According to DFT (LDA), a two-dimensional crystal of GaAlSeS (space group P-3m1) (4 layers) has a cleavage energy of 0.17 J m-2.
According to DFT (r2SCAN), a neutral Ti-on-Zn antisite in TiNbZn4 (space group F-43m) (24-atom cell) has an average outward movement of the atoms coordinating the defect site of 0.047 angstrom and a max. displacement of host atoms of 0.055 angstrom.
According to DFT-PBEsol, an YMnVSi2(100) slab (space group I-4m2) (7.6 Å film) (remark: doubtful) has a mean NN distance of 2.485 angstrom, a distance between the top and bottom atomic planes of the slab of 6.045 angstrom and a shortest interatomic distance of 2.329 angstrom.
At the DFT (r2SCAN) level, substitutional Au on the Al site in CsCl-type IrAl (1 in 16) shows an average DOS within approximately ±0.4 eV of the Fermi level of 0.174 states/eV per atom.
According to DFT-PBEsol, Hf6Sn2Ge (space group P-62m) has an E_f of -0.53 eV atom⁻¹.
According to hybrid DFT (HSE06), Ca4Al5NiO13 (space group P1) (close pair) has a shortest Ni···Ni pair distance d_min of 3.156 angstrom.
According to hybrid DFT (HSE06), a Mn4CoAl5(110) slab (space group P4/mmm) (3.9 Å film) has an average DOS within approximately ±0.2 eV of the Fermi level of 0.317 states/eV per atom, a spin polarization around the Fermi energy of -20.14 % and a largest on-site spin moment of 4.130 Bohr magnetons.
At the hybrid DFT (HSE06) level, an ordered Mg0.5Zn0.5Te(010) slab (space group Pna2_1) (13.3 Å film) shows a computed band gap of 3.08 eV.
At the DFT (LDA) level, a neutral Se antisite on the Te site (site 2 of 3) in ordered GaTe0.375Se0.625 (space group Pm) (32-atom cell, from the pure elements) (remark: doubtful: it includes the strain energy of another functional's geometry) shows an E_f of -0.54 eV.
At the PET-OMAD-S (machine-learned potential) level, In2AlBSb4 (space group Cm) (remark: without LO-TO splitting) shows a highest phonon wavenumber at q = 0 (without LO–TO splitting) of 506 cm⁻¹.
At the DFT (r2SCAN) level, substitutional Sn on the Mg site in MgMoN2 (space group P6_3/mmc) (1 in 8) shows a computed HOMO-LUMO gap of 0.000 eV.
According to r2SCAN+SOC, substitutional Mo on the Au site in B11 TiAu (1 in 16) has an average DOS within approximately ±0.4 eV of the Fermi level of 0.633 states/eV per atom.
At the PET-OMAD-S (machine-learned potential) level, TaWN (space group P3m1) shows a single-crystal elastic constant C44 of 99.47 GPa, a ν_VRH of 0.369, a polycrystalline P-wave velocity of 5.003 km s⁻¹, a transverse acoustic velocity vT in polycrystalline form of 2.281 km s⁻¹ and an elastic-constant Debye temperature TD of 329.2 K.
According to MS0, β-Sr2SiO4 (space group P2_1/c) has a computed band gap of 5.39 eV.
At the DFT-PBEsol level, the (100) surface of KHBr2 (space group I4/mcm) (10.9 Å film) shows a computed band gap of 4.66 eV.
According to vdW-DF, a two-dimensional crystal of LaAuSTe (space group R-3m) (1 layer) (remark: doubtful: so small a gap may close between the k-points) has a computed band gap of 0.02 eV.